Computed values

alpha-quartz SiO₂ in P3₂21, no. 154, complex of silicon-site phosphorus and a vacancy on the silicon sublattice (P_Si–V_Si), global-minimum configuration found for each charge state | HSE06 (remark: depends on the cell's size; not checked against measurements) | relaxation volume (charge +1, Fermi level at the valence band top): -35.1 Å³ | relaxation volume (charge +1, Fermi level at the conduction band bottom): -18.2 Å³
β-Si₃N₄(0001) slab with 6.0 OH and 6.0 NH surface sites per nm², reaction O-H* + InMe3 → O-InMe2* + CH4 (first ligand exchange), lateral cell size 1.50 nm² | RPBE//r2SCAN+rVV10 (remark: r2SCAN+rVV10 missed its lab check on barriers) | activation barrier (from the adsorbed state): 0.57 eV | transition-state energy (relative to the separated reactants): 0.72 eV | reverse barrier (from the adsorbed products): 1.65 eV | overall barrier (largest rise from any state to a later one, desorption included): 0.72 eV
chlorine in-diffusion at the Al-terminated (001) surface of θ-CuAl₂, 1.4 Cl nm⁻², initial state: lowest-energy site ≤ 2.15 Å deep, final state: lowest-energy site 2.15–5 Å deep | rev-vdW-DF2 (remark: not checked against measurements) | overall barrier (without zero-point energy): 0.65 eV | zero-point correction to the barrier: -0.01 eV | rate prefactor (300 °C): 3.9e+12 s⁻¹
SF6 adsorbed on aminated monoclinic HfO2(001), with 3.8 bridging NH2 and 3.8 bridging OH per nm², coverage 0.95 per nm², intact | ωB97M-V//r2SCAN+rVV10 (remark: not checked against measurements; the surface is metastable, as it has a lower form) | adsorption energy (negative if bound): -0.35 eV
Σ17 (530)[001] symmetric tilt boundary in bcc molybdenum containing titanium impurities, substitutional at Mo site, 1.15 solute atoms/nm² | PBEsol + Landauer transport (remark: the same calculation in r2SCAN missed its lab check on pure metals' clean boundaries; the solute hardly binds there; the solute's site lies off the boundary plane; may not be converged) | specific resistance added to the clean boundary's: 0.056 fΩ m² | specific resistance: 0.867 fΩ m² | mean electron reflection probability: 51.7 % | Landauer conductance per area: 0.5968 ×10¹⁵ S/m²
a shorted capacitor of polar (Pca21) Hf0.5Zr0.5O2 (001) between Ti-ended TiN(111) electrodes, 8 cation planes thick, ordered alloy, rock-salt TiN strained to fit the film, abrupt single-domain model, polarization counted from cubic fluorite, with 1/2 O removed and 1/2 F added for each outermost cation at its top interface | RPBE on r2SCAN+rVV10 geometries (remark: not checked against measurements; such voltages were far off in lab checks, mostly with the wrong sign) | built-in voltage (top electron barrier minus bottom, at zero displacement field): 0.20 V
amorphous indium gallium zinc oxide (In:Ga:Zn = 1:3:6 in atomic ratio) with interstitial oxygen, site whose q = 0 relaxed structure is a peroxide, Zn–O distances 1.96 and 1.98 Å to one O and 2.01 and 2.07 Å to its partner, n-type limit with EF at the CBM, ½O₂ reservoir | HISS (remark: a learned potential made the glass; not checked against measurements, and a related check on crystals missed; a single hole may be bound too weakly; one site in one model) | formation energy (charge -1): -0.32 eV
OH-covered a-InGaZnO₄ with 6.9 OH sites per nm², reaction OH* + aniline → NHPh* + H2O (surface group's replacement), lateral cell size 1.16 nm² | transition-state theory on r2SCAN+rVV10 (remark: not checked against measurements; a higher saddle may lie on the way; one patch of a glass that a learned potential made; the barrier may be largely the molecule's release from another site; the products lie above the transition state) | log10 of the rate of crossing the barrier in s⁻¹ (from the gas at 1 Torr, per free site, 300 °C): 4.4 | log10 of the rate of crossing the barrier in s⁻¹ (from the gas at 1 Torr, per free site, 400 °C): 3.8 | log10 of the rate constant of crossing the barrier in s⁻¹ (from the adsorbed state, 100 °C): 3.3 | log10 of the rate constant of crossing the barrier in s⁻¹ (from the adsorbed state, 200 °C): 5.4 | log10 of the rate constant of crossing the barrier in s⁻¹ (from the adsorbed state, 300 °C): 6.7 | log10 of the rate constant of crossing the barrier in s⁻¹ (from the adsorbed state, 400 °C): 7.7
a-InGaZnO (In:Ga:Zn = 2:1:1), O atom (bonded to 1 In, 1 Ga and 1 Zn; 2.76 Å from the defect) at interstitial H (charge -1; as H on metal; nearest metals Ga at 1.6 Å, In at 2.6 Å, Ga at 2.7 Å, Zn at 2.7 Å and Ga at 2.8 Å) | r²SCAN (remark: such values missed their lab check; a learned potential made the glass; usually not the lowest form at this charge) | quadrupole coupling C_Q of ¹⁷O: 5.25 MHz | field-gradient asymmetry η: 0.69
w-AlN, aluminum-site molybdenum (Mo_Al), charge 0, spin 1/2, about Cs symmetry, nucleus: N with 3 Al at 1.87 Å and 1 Mo at 2.22 Å, 2.22 Å from the atom with the most spin | HSE06 (remark: the ground state is unsure) | isotropic ¹⁴N hyperfine coupling a: -2.40 MHz | axial ¹⁴N hyperfine coupling b (A∥ = a + 2b): 1.28 MHz | quadrupole coupling eQVzz/h of ¹⁴N: 0.89 MHz | field-gradient asymmetry η: 0.48 | net spin on the atom (in its Voronoi cell): 0.019 electrons | net s spin on the atom (in its PAW sphere): -0.001 electrons
CaAg₂ intermetallic in Imma, no. 74 | TASK (remark: not checked against measurements) | product ρλ of resistivity and mean free path (constant mean free path, along a): 12.3 ×10⁻¹⁶ Ω m² | product ρλ of resistivity and mean free path (constant mean free path, along b): 19.4 ×10⁻¹⁶ Ω m² | product ρλ of resistivity and mean free path (constant mean free path, along c): 15.9 ×10⁻¹⁶ Ω m² | product ρλ of resistivity and mean free path (constant mean free path, averaged over directions): 15.3 ×10⁻¹⁶ Ω m²
TS2 structure on the Al–O cleavage pathway of AlCl₂(H₂O)-OAl(OH)₂(H₂O) (a molecular model of Al₂O₃) reacting with HF in water, 3 further explicit waters, etchant at 1 mol/L, a path on which the metal first binds the new group; at this point: Al-O breaks | B3LYP-D4/C-PCM | Al-O distance (bond to the leaving group): 2.889 Å | magnitude of the imaginary frequency: 52 cm-1
Ba in place of Al at the 180° domain wall on (11-20) in wurtzite AlN, the armchair inversion boundary, charge -1, one defect per 107 Å² of wall | PBEsol on r2SCAN+rVV10 geometries (remark: not checked against measurements; a deeper place may be missing; uncorrected for its images' field, which can attract the wall) | binding energy to the wall (positive if they attract): 0.062 eV
the reaction CH3CCHC* → CH2CCHC* + H* on Ir(100) | rev-vdW-DF2 | C-H distance in the transition state (breaking bond): 1.53 Å | magnitude of the transition state's imaginary frequency (rigid slab): 832 cm-1 | net Bader charge on the adsorbate in the transition state: -0.43 e | zero-point correction to the forward barrier: -0.16 eV
a free-standing (101) film of 8 cation layers cut from polar orthorhombic (Pca21) Hf0.5Zr0.5O2, polar axis c, Hf and Zr in alternate planes, with 1 HF taken up on each face per 37 Å² cell | HSE06 on r2SCAN+rVV10 geometries (remark: not checked against measurements) | energy of the crystal that it was cut from relative to the bulk monoclinic (P21/c) phase: 66.5 meV per cation
Hf(NH)Br₂ + H → Hf(NH)Br + HBr reaction with all species adsorbed on Hf/N-terminated HfN(100) | optB88-vdW//rev-vdW-DF2 (remark: the same calculation in rev-vdW-DF2 missed its lab check; freeing the products takes more than this barrier; the path's real top is probably higher; only an estimate, as no saddle converged; a reactant or product has no intact minimum) | activation barrier from the separately adsorbed reactants: 2.77 eV